Computed values

Task: estimate the HSE06 result for Ba3NiO4 (R-3c) (+1% biaxial strain in the (0001) plane).
Answer: largest spin moment on one atom 1.480 μB

Q: What does HSE06+D3(BJ) give for VSn2S4Se2 (Cm) (spins alternating (010) planes)?
A: The largest spin moment on one atom is 1.180 μB.